{"formula": "Si(100)-(2×1), with one H on each dimer atom", "case": "band of the umbrella of CH3 bonded to C (2 modes per cell) at the reacting site after the step Si-H* + Hf(MeCp)2Me(OMe) → Si-Hf(MeCp)2(OMe)* + CH4, 1.2 nm² cell", "xc": "rev-vdW-DF2", "remark": "not checked against measurements; the product may have lower forms", "IR band intensity per simulation cell (electric field along the surface normal) [km/mol]": 0.9}
{"formula": "α-cristobalite SiO2(101) with 4.9 single silanols per nm²", "case": "band of the Si-O stretch of O bonded to Hf and Si (mixed with the Hf-O stretch of O bonded to Hf and Si; one mode per cell) at the reacting site before the step O-Hf(C5H5)(NMe2)2* → O-HfH(C5H5)(NMe2)* + MeN=CH2 (earlier: HfCp(NMe2)3 binds at O-H and loses NMe2 as HNMe2), 1.6 nm² cell", "xc": "rev-vdW-DF2", "remark": "not checked against measurements", "IR band intensity per simulation cell (electric field along the surface normal) [km/mol]": 310}
{"formula": "β-phase Si3N4 (0001) surface with areal densities of 6.0 NH2/nm² and 6.0 NH/nm²", "case": "band of the bend of NH bonded to two Si (the higher in wavenumber of 2 such; 2 modes per cell) at the reacting site before the step N-H* + MoCl5 → N-MoCl4* + HCl, slab model with a cell area of 1.5 nm²", "xc": "PBEsol", "remark": "not checked against measurements", "IR band intensity per simulation cell (electric field along the surface normal) [km/mol]": 21}
{"formula": "amorphous InGaZnO4 with a surface OH density of 6.9 nm⁻²", "case": "band of the antisymmetric C-H stretch of CH2 bonded to C and N (2 modes per cell) at the reacting site before the step O-H* + O-SiH2(NEt2)* → (O)2SiH2* + HNEt2 (earlier: SiH2(NEt2)2 binds at O-H and loses NEt2 as HNEt2), slab model with a cell area of 1.2 nm²", "xc": "rev-vdW-DF2", "remark": "not checked against measurements; one small patch, and a learned potential made the glass", "IR band intensity per simulation cell (electric field along the surface normal) [km/mol]": 1.1}